With PBEsol on rescaled r2SCAN geometries, we obtain for decohesion between adjacent (111) planes in orthorhombic TiSi₂ [No. 70] (C54 crystal, b axis shortest and c longest, split between planes spaced 0.93 Å to give two silicon-terminated surfaces) (remark: not checked against measurements; may be of another magnetic state) a rigid work of separation (both faces together, unrelaxed) of 4.76 J/m² and a peak traction (in rigid separation, estimated at r2SCAN's peak opening) of 30.7 GPa.